Simulation summary

## ordered Sr0.5Ca0.5Ir2 [F-43m, #216], 193Ir Mössbauer parameters
r2SCAN results
Ir quadrupole splitting: -2.82 mm/s
principal component of the electric field gradient at the iridium site: -18.3 ×10²¹ V/m²
iridium electric field gradient (EFG) asymmetry parameter: 0.00

## Zr5Co2Ir [I4/mcm, #140], 193Ir Mössbauer parameters
r2SCAN results
Ir quadrupole splitting: -1.06 mm/s
principal component of the electric field gradient at the iridium site: -6.90 ×10²¹ V/m²
iridium electric field gradient (EFG) asymmetry parameter: 0.00

## Y2Au6Zn [P-3m1, #164], 197Au Mössbauer parameters
r2SCAN results
Au quadrupole splitting: -0.86 mm/s
principal component of the electric field gradient at the gold site: -8.06 ×10²¹ V/m²
gold electric field gradient (EFG) asymmetry parameter: 0.14

## Y2Rh3IrGa4 [P-4m2, #115], 193Ir Mössbauer parameters
r2SCAN results
Ir quadrupole splitting: 3.67 mm/s
principal component of the electric field gradient at the iridium site: 23.8 ×10²¹ V/m²
iridium electric field gradient (EFG) asymmetry parameter: 0.00

## Ba2IrPdGa6 [R-3m, #166], 193Ir Mössbauer parameters
r2SCAN results
Ir quadrupole splitting: 0.77 mm/s
principal component of the electric field gradient at the iridium site: 4.99 ×10²¹ V/m²
iridium electric field gradient (EFG) asymmetry parameter: 0.00

## AuSbTe [C2/c, #15], 197Au Mössbauer parameters
r2SCAN+rVV10 results
Au quadrupole splitting: 2.79 mm/s
principal component of the electric field gradient at the gold site: 25.1 ×10²¹ V/m²
gold electric field gradient (EFG) asymmetry parameter: 0.54

## Cu3Au3Ga [P63/m, #176], 197Au Mössbauer parameters
r2SCAN results
Au quadrupole splitting: 0.46 mm/s
principal component of the electric field gradient at the gold site: 3.92 ×10²¹ V/m²
gold electric field gradient (EFG) asymmetry parameter: 0.85

## Ir2Zn5 [C2/c, #15], 193Ir Mössbauer parameters
r2SCAN results
Ir quadrupole splitting: -1.73 mm/s
principal component of the electric field gradient at the iridium site: -9.84 ×10²¹ V/m²
iridium electric field gradient (EFG) asymmetry parameter: 0.96

## Ta6MoIr [I4/mmm], 193Ir Mössbauer spectrum
r2SCAN results
Ir quadrupole splitting: 0.39 mm/s
principal component of the electric field gradient at the iridium site: 2.56 ×10²¹ V/m²
iridium electric field gradient (EFG) asymmetry parameter: 0.00

## CaYAuIn [P4mm], 197Au Mössbauer spectrum
r2SCAN results
Au quadrupole splitting: 0.41 mm/s
principal component of the electric field gradient at the gold site: 3.85 ×10²¹ V/m²
gold electric field gradient (EFG) asymmetry parameter: 0.00

## AuAlTe2 [Cc], 197Au Mössbauer spectrum
r2SCAN+rVV10 results
Au quadrupole splitting: 4.09 mm/s
principal component of the electric field gradient at the gold site: 38.0 ×10²¹ V/m²
gold electric field gradient (EFG) asymmetry parameter: 0.29

## Hf2ZrPtAu2Al3 [Amm2, #38], 197Au Mössbauer parameters
r2SCAN results
Au quadrupole splitting: -1.72 mm/s
principal component of the electric field gradient at the gold site: -16.2 ×10²¹ V/m²
gold electric field gradient (EFG) asymmetry parameter: 0.12

## CaIrGaAl [Cmc21, #36], 193Ir Mössbauer parameters
r2SCAN results
Ir quadrupole splitting: 2.28 mm/s
principal component of the electric field gradient at the iridium site: 14.7 ×10²¹ V/m²
iridium electric field gradient (EFG) asymmetry parameter: 0.12

## Sr2Au2Ge3 [Cmcm], 197Au Mössbauer spectrum
r2SCAN results
Au quadrupole splitting: 1.51 mm/s
principal component of the electric field gradient at the gold site: 13.0 ×10²¹ V/m²
gold electric field gradient (EFG) asymmetry parameter: 0.77

## Ca3Au2Ga [P4/mmm], 197Au Mössbauer spectrum
r2SCAN results
Au quadrupole splitting: -0.33 mm/s
principal component of the electric field gradient at the gold site: -3.09 ×10²¹ V/m²
gold electric field gradient (EFG) asymmetry parameter: 0.00

## CaLaAuSi3 [Fmmm, #69], 197Au Mössbauer parameters
r2SCAN results
Au quadrupole splitting: 3.33 mm/s
principal component of the electric field gradient at the gold site: 31.3 ×10²¹ V/m²
gold electric field gradient (EFG) asymmetry parameter: 0.13